DFT results

With r2SCAN with semicore states, we obtain for a Zn atom (bonded to 5 O at 1.99 to 2.19 Å) in amorphous InGaZnO4 cooled from the melt at 3 K/ps (defect-free, quenched sample 8) (remark: such values missed their lab check; a learned potential made the glass) a quadrupole coupling C_Q of ⁶⁷Zn of -16.7 MHz.

With r2SCAN+rVV10, we obtain for the band of the antisymmetric Si-C stretch of CH3 bonded to Si (mixed with the rock of CH3 bonded to Si; skeletal bend at Si bonded to two C, N and O; one mode per cell) at the reacting site after the step O-H* + SiMe2(NMe2)2 → O-SiMe2(NMe2)* + HNMe2 on α-cristobalite SiO2(101) with 4.9 single silanols per nm² (1.6 nm² cell) (remark: such values missed their lab check in r2SCAN+rVV10; the product may have lower forms) a harmonic wavenumber of 807 cm-1 and a harmonic wavenumber with D in place of H of 724 cm-1.